Computed values

With HSE06, we obtain for a neutral In interstitial in InGa2B2As5 (Cm) (30-atom cell, from the pure elements) (remark: doubtful: it includes the strain energy of another functional's geometry) a ΔE_f of 1.96 eV. Calculations on orthorhombic Fe4CoNiSn6 (Immm, No. 71) with PET-OMat-S (machine-learned potential) yield a bulk modulus B of 91 GPa.